Simulation summary

1. ordered Sr₁.₅Ca₁.₅Ga₂P₄ (C2): TPSSh (remark: doubtful: it includes the strain energy of another functional's geometry) energy of mixing from Sr3Ga2P4 and Ca3Ga2P4 in the C2/c structure 6.8 meV/atom